Simulation summary

Q: What does r2SCAN+rVV10 give for the band of the O-H stretch of weakly hydrogen-bonded OH bonded to Si (one mode per cell) at the reacting site before the step Ge-O-H* + Hf(NMe2)4 → Ge-O-Hf(NMe2)3* + HNMe2 (earlier: GeCl4 binds at O-H and loses Cl as HCl, then H2O replaces the grafted group's Cl with OH, releasing HCl (three times)) on hydroxylated α-cristobalite SiO2(101) (single silanols, 4.9 OH/nm²) (1.6 nm² supercell) (remark: such values missed their lab check in r2SCAN+rVV10)?
A: The vibrational frequency in the harmonic approximation is 3754 cm^-1 and the harmonic band position after H → D exchange is 2734 cm^-1.